Calculated properties

Calculations on Mo(110) with adsorbed F₂ and no other surface species or termination layer (coverage 0.89 per nm², reacted: split into 2 × F (on Mo), 1 F-F bond opened) with rev-vdW-DF2 (remark: the same calculation in r2SCAN+rVV10 missed its lab check) yield a reactive adsorption energy from the gas (negative if exothermic) of -8.02 eV. Calculations on cubic Pd in Fm3̄m, #225 (in shear on (111) along [1-10], other stresses relaxed) with r2SCAN (remark: a lower, probably false magnetic state was set aside) yield a bond length d of the most stretched Pd–Pd pair at a shear strain of 10.5% of 2.901 Å, a bond length d of the most stretched Pd–Pd pair at a shear strain of 14% of 2.954 Å, a bond length d of the most stretched Pd–Pd pair at a shear strain of 15.8% of 2.982 Å, a bond length d of the most stretched Pd–Pd pair at a shear strain of 16.6% of 2.995 Å, a bond length d of the most stretched Pd–Pd pair at a shear strain of 17.5% of 3.010 Å and a bond length d of the most stretched Pd–Pd pair at a shear strain of 19.2% of 3.040 Å. With r2SCAN, we obtain for the Σ77 (645)[11-2] symmetric tilt grain boundary in fcc Al (remark: this method missed its lab check) an EGB of 0.581 J/m^2 and an excess volume divided by interface area, δV of 0.34 Å. Calculations on a surface Ti atom (bonded to 6 Si, and to 2 F of the adsorbate; level with the adsorbate-free surface's top heavy atom) beside intact adsorbed MoF6 on bare C54-phase TiSi₂(001) (coverage 0.64 per nm²) with PBEsol ΔSCF on r²SCAN+rVV10 geometries (remark: its lab check passed, but had no case like this; the thin slab distorts; the surface is metastable, as it has a lower form; partly dissociated, with a bond stretched by over 18%; its calibration, in a metal, may not carry over; at best metastable, as a reacted form is lower; a bond of the surface opens) yield a Ti 2p3/2 core-level binding energy (CLBE, Fermi-level reference, aligned to one measured peak) of 454.32 eV. Calculations on the gas-phase dissociative electron attachment e⁻ + SnF(dmamp) → Sn(dmamp) + F⁻ (dmamp: 1-dimethylamino-2-methyl-2-propoxo) with r²SCAN-D4//ωB97X-D3(BJ) (remark: not checked against measurements) yield a minimum energy thermochemically required for the reaction at 0 K of 2.21 eV. With transition-state theory on HSE06-D3(BJ)//r²SCAN+rVV10, we obtain for the reaction [C5H13O2Si]* + Ru(chd)(CO)3 → [C5H13O2Si]Ru(chd)(CO)2* + CO (Ru(chd)(CO)3 = tricarbonyl(1,3-cyclohexadiene)ruthenium) at a full inhibitor layer of trimethoxy(propyl)silane (bound by Si(nPr)(OMe)3 + H* → SiC5H13O2* + CH4O; 2.8 per nm²) on amorphous SiO₂ with 4.1×10¹⁴ OH/cm² (1.45 nm² cell, gas at 10 Pa) (remark: not checked against measurements; an unconfirmed saddle; one patch of a glass that a learned potential made; the slab has a lower form; with estimated vibrations) an Arrhenius activation energy for reaction from the adsorbed state (250 °C) of 2.03 eV, a log10[k(250 °C)/s⁻¹] for the adsorbed precursor state reacting of -5.6, a log10 of the reverse rate constant in s⁻¹ at 250 °C of 7.9 and a log10 of the reactive sticking probability at 250 °C of -19.0. Calculations on gaseous GaH2Ph (name: dihydrido(phenyl)gallium) with ωB97M-V//ωB97X-D3(BJ) yield a C 2p contribution to the orbital from which the electron is removed in vertical ionisation of 98 % and an rms radius of the orbital vacated by ionization without geometry relaxation of 1.8 Å. With rev-vdW-DF2, we obtain for adsorbed CH₃C(CH₃)OH on Rh(111) (remark: this method missed its lab check) an energy of formation from CH₄(g), H₂O(g) and H₂(g) of 1.72 eV. With harmonic transition-state theory on rev-vdW-DF2, we obtain for the decomposition of surface-bound CH₃CNC to surface-bound CH₂CNC and hydrogen adatom on Ru(101̄5) (remark: this method missed its lab check on barriers) a log10(k1/s⁻¹), forward step, T = 200 °C of 8.1, a log10(k1/s⁻¹), forward step, T = 300 °C of 8.8, a log10(k1/s⁻¹), forward step, T = 400 °C of 9.3 and a log₁₀(k_−1/s⁻¹), reverse step, per site with θ = 1 for each reacting adsorbate, T = 300 °C of 7.7. With PBEsol, we obtain for the Σ41 (540)[001] symmetric tilt grain boundary in fcc Ir (remark: not checked against measurements; the work of separation may be too high; may not be converged) a work of separation of 5.21 J/m^2. With ωB97X-D3(BJ), we obtain for the gas-phase adduct of Mo(CO)₅ with H₂O preceding oxidative addition to form MoH(OH)(CO)₅ (singlet) an entropy minus the summed entropies of the isolated reactants, all at 1 bar and 298 K of -123.4 J/(mol K) and a sum of Hirshfeld charges on the atoms of the first reactant of -0.19 e. With ωB97M-V//r²SCAN+rVV10, we obtain for the etch reaction ZnO(s) + 2 HCl(g) + NH3(g) → ZnCl2(NH3)(g) + H2O(g) of periodic bulk crystal of ZnO in P63mc (remark: only r2SCAN+rVV10 has a lab check's verdict) an overall reaction energy per removed atom of -0.90 eV. Calculations on an In atom (neighbours O at 2.01, 2.08, 2.18, 2.23 and 2.24 Å; nearest metal Zn at 2.93 Å; 5.02 Å from the defect) at an O vacancy (charge +1; the missing O was bonded to 1 In, 1 Ga and 2 Zn; nearest metals Zn at 1.8 Å, Zn at 1.8 Å, In at 2.6 Å, Ga at 2.9 Å and Zn at 3.5 Å) in a-InGaZnO (In:Ga:Zn = 5:1:6) with r2SCAN (remark: not checked against measurements; a learned potential made the glass; it may ionize in a larger cell; this method's Ga and In couplings were 30 to 70% too small in two measured radicals; the isotropic part lacks core polarization; this form is never the stable one in HSE06) yield an isotropic part of the ¹¹⁵In hyperfine tensor of 86.8 MHz, a smallest-magnitude principal value of the ¹¹⁵In hyperfine tensor of 83.9 MHz, an intermediate-magnitude principal value of the ¹¹⁵In hyperfine tensor of 84.1 MHz and a ¹¹⁵In hyperfine coupling tensor principal component (largest in magnitude) of 92.6 MHz. Calculations on the gas-phase dissociative ionization e⁻ + AcOnBu → nBu + OAc⁺ (rearranged) + 2 e⁻ (parent molecule: butyl acetate) with B2GP-PLYP-D3(BJ)//ωB97X-D3(BJ) (remark: this method's mean absolute error is over its lab check's limit) yield a minimum energy thermochemically required for the reaction at 0 K of 11.33 eV. Calculations on substitutional H in Ge-I with DD-RSH-CAM (remark: a charge may not be stable; this method missed its lab check) yield a lowest stable charge state q of -3 e. With PBEsol, we obtain for Geᵢ migration in cubic Y₂O₃ in Ia3̄, #206 (path: the lowest for long-range travel, charge +4) (remark: not checked against measurements) an activation energy for migration of 1.80 eV, a migration volume ΔVm = ∂Em/∂P of -5.8 Å³, a strain derivative of the migration barrier for biaxial strain in the (001) plane (tensile positive), minimum over orientations of -79 meV/%, a rate of change of the diffusion barrier with equibiaxial tensile strain in the (001) plane, highest value over orientations of 145 meV/%, a smallest signed change in migration barrier per unit tensile strain over all orientations, uniaxial stress along [110] of -105 meV/% and a highest change in migration barrier per unit tensile strain over all orientations, uniaxial stress along [110] of 117 meV/%.